Crystal & Case & Method & Remark & out-of-plane electric field in the film (negative when opposite to the polarization) [MV/cm] \\
\hline
a shorted capacitor of polar (Pca21) Hf0.5Zr0.5O2 (001) between RuAl(110) electrodes & 6 cation planes thick, ordered alloy, CsCl-type RuAl strained to fit the film, abrupt single-domain model, polarization counted from cubic fluorite & r2SCAN+rVV10 & not checked against measurements; the film is so thin that its interfaces distort its middle & -0.8 \\
wurtzite-type GaN(0001) capacitor with Ta-terminated TaC(111) electrodes at zero bias & t = 8 cation layers, B1 TaC strain-matched to the film, single-domain state & LDA on r2SCAN+rVV10 geometries & not checked against measurements; an interface reacted; a band edge is near the Fermi level in r2SCAN+rVV10, so carriers may spill into the film & -2.2 \\
a shorted capacitor of wurtzite Al0.67Sc0.33N (0001) between Pt(001) electrodes & 8 cation planes thick, ordered alloy with zigzag chains of the rarer cation, fcc Pt strained to fit the film, abrupt single-domain model & RPBE on r2SCAN+rVV10 geometries & not checked against measurements; the electrode is strained by up to 5.8% & 1.1 \\
wurtzite-type Al$_{0.67}$Sc$_{0.33}$N(0001) capacitor with Ti-terminated TiN(111) electrodes at zero bias & idealized single-domain stack with sharp interfaces, film of 6 cation planes with minority cations ordered in zigzag chains, its in-plane lattice imposed on TiN (NaCl prototype) & TASK on r2SCAN+rVV10 geometries & not checked against measurements; the electrode is strained by up to 5.6%; the film is so thin that its interfaces distort its middle & 11.9 \\
ferroelectric o-phase (Pca21) Hf$_{0.5}$Zr$_{0.5}$O$_{2}$ (001) layer between two grounded Ti-terminated TiN (111) contacts & cation-ordered monodomain film of 10 cation layers, rocksalt TiN electrodes strained to the film lattice, sharp interfaces, P relative to cubic fluorite & RPBE on r2SCAN+rVV10 geometries & not checked against measurements; the film became distorted at an interface & -1.4 \\
ferroelectric o-phase (Pca21) Hf$_{0.5}$Zr$_{0.5}$O$_{2}$ (001) layer between two grounded Ta-terminated TaN (111) contacts & cation-ordered monodomain film of 6 cation layers, rocksalt TaN electrodes strained to the film lattice, sharp interfaces, P relative to cubic fluorite & LDA on r2SCAN+rVV10 geometries & not checked against measurements; the film is so thin that its interfaces distort its middle; an electrode reconstructed & 4.2 \\
shorted FeCAP made of (111)-oriented Pca21 Hf$_{0.5}$Zr$_{0.5}$O$_{2}$ and Ru(0001) electrodes & 6 cation planes thick, ordered alloy, hcp Ru strained to fit the film, abrupt single-domain model, polarization counted from cubic fluorite, with 1/2 O added and 1/2 H added for each outermost cation at its top interface, polarized toward the top interface & PBEsol on r2SCAN+rVV10 geometries & not checked against measurements; the film became distorted at an interface & 3.9 \\
Pca2_1 Hf$_{0.5}$Zr$_{0.5}$O$_{2}$(001) ferroelectric capacitor with Si-terminated CoSi$_{2}$(001) electrodes under short-circuit boundary conditions & 8 cation planes thick, ordered alloy, fluorite-type CoSi2 strained to fit the film, abrupt single-domain model, polarization counted from cubic fluorite, with 1 O removed for each outermost cation at its top interface, polarized away from the top interface & LDA on r2SCAN+rVV10 geometries & not checked against measurements; the electrode is strained by up to 5.1% & 0.1 \\
wurtzite Al$_{0.67}$Sc$_{0.33}$N(0001) thin-film capacitor with its top and bottom Al(111) electrodes shorted together & 8 cation planes thick, ordered alloy with zigzag chains of the rarer cation, fcc Al strained to fit the film, abrupt single-domain model, with 1/3 N removed for each outermost cation at its top interface, polarized away from the top interface & LDA on r2SCAN+rVV10 geometries & not checked against measurements & 1.7 \\
a shorted capacitor of tetragonal (P4mm) BaTiO3 (001) between RuO2-ended SrRuO3(001) electrodes & 25 cation planes thick, ending in BaO, cubic perovskite SrRuO3 strained to fit the film, abrupt single-domain model & r2SCAN+rVV10 & not checked against measurements; sensitive to spin; a band edge is near the Fermi level in r2SCAN+rVV10, so carriers may spill into the film & -1.9 \\
a shorted capacitor of polar (Pca21) HfO2 (001) between RuAl(110) electrodes & 8 cation planes thick, CsCl-type RuAl strained to fit the film, abrupt single-domain model, polarization counted from cubic fluorite & RPBE on r2SCAN+rVV10 geometries & not checked against measurements & 2.5 \\
wurtzite-type Al$_{0.67}$Sc$_{0.33}$N(0001) capacitor with Co-terminated CoAl(001) electrodes at zero bias & monodomain layer 8 cation planes thick, lower-fraction cation ordered into zigzag chains, abrupt junctions, CoAl (CsCl prototype) strained to be commensurate with the layer & r2SCAN+rVV10 & not checked against measurements; sensitive to spin & -7.2 \\
ferroelectric t-PbTiO$_{3}$(001) (P4mm) between (001)-oriented aluminum plates with no voltage across them & 17 cation planes thick, ending in PbO, fcc Al strained to fit the film, abrupt single-domain model & PBEsol on r2SCAN+rVV10 geometries & not checked against measurements; sensitive to the k-mesh; a band edge is near the Fermi level in r2SCAN+rVV10, so carriers may spill into the film & -1.1 \\
tetragonal-phase (P4mm) PbTiO$_{3}$(001) with RuO$_{2}$-terminated SrRuO$_{3}$(001) top and bottom contacts shorted together & 21 cation layers, PbO-terminated, cubic perovskite SrRuO$_{3}$ strained to match the film, abrupt interfaces, single domain & r2SCAN+rVV10 & not checked against measurements; carriers spilled into the film in r2SCAN+rVV10, so barriers and fields reflect a pinned band edge, not the interface & -3.4 \\
MFM capacitor of tetragonal (P4mm) BaTiO$_{3}$ (001) with its Ni-terminated NiAl(001) top and bottom electrodes shorted & 16 cation planes thick, ending in TiO2 below and BaO above, CsCl-type NiAl strained to fit the film, abrupt single-domain model, polarized toward the top interface, reached by spontaneous reversal from the opposite polarity & RPBE on r2SCAN+rVV10 geometries & not checked against measurements; a band edge is near the Fermi level in r2SCAN+rVV10, so carriers may spill into the film & -0.2 \\
shorted FeCAP made of (001)-oriented Pca21 Hf$_{0.5}$Zr$_{0.5}$O$_{2}$ and W(110) electrodes & 8 cation planes thick, ordered alloy, bcc W strained to fit the film, abrupt single-domain model, polarization counted from cubic fluorite, with 1/2 O removed and 1/2 N added for each outermost cation at its top interface, polarized away from the top interface & RPBE on r2SCAN+rVV10 geometries & not checked against measurements & 1.2 \\
wurtzite GaN(0001) thin-film capacitor with its top and bottom Pd(111) electrodes shorted together & single-domain film of 8 cation layers, abrupt interfaces, fcc-Pd coherently strained to the film & r2SCAN+rVV10 & not checked against measurements & -1.2 \\
a shorted capacitor of tetragonal (P4mm) PbTiO3 (001) between Pt(001) electrodes & 17 cation planes thick, ending in PbO, fcc Pt strained to fit the film, abrupt single-domain model, with La in place of all the outermost cations at its top interface, polarized toward the top interface & LDA on r2SCAN+rVV10 geometries & not checked against measurements; carriers spilled into the film in r2SCAN+rVV10, so barriers and fields reflect a pinned band edge, not the interface & -4.0 \\
a shorted capacitor of wurtzite Ga0.67Sc0.33N (0001) between Ti(0001) electrodes & 8 cation planes thick, ordered alloy with zigzag chains of the rarer cation, hcp Ti strained to fit the film, single domain & RPBE on r2SCAN+rVV10 geometries & not checked against measurements; an electrode reconstructed; an interface reacted & 2.9 \\
shorted capacitor of wurtzite Al0.67Sc0.33N (0001) on Ti-ended TiN(111) and under Al(111) & 8 cation planes thick, ordered alloy with zigzag chains of the rarer cation, rock-salt TiN and fcc Al strained to fit the film, abrupt single-domain model, polarized away from the top interface & r2SCAN+rVV10 & not checked against measurements; the bottom electrode is strained by up to 5.6%; an electrode reconstructed & 3.9 \\
ferroelectric t-BaTiO$_{3}$(001) (P4mm) between (001)-oriented platinum plates with no voltage across them & 9 cation planes thick, ending in BaO, fcc Pt strained to fit the film, abrupt single-domain model & RPBE on r2SCAN+rVV10 geometries & not checked against measurements; the film is so thin that its interfaces distort its middle & 1.3 \\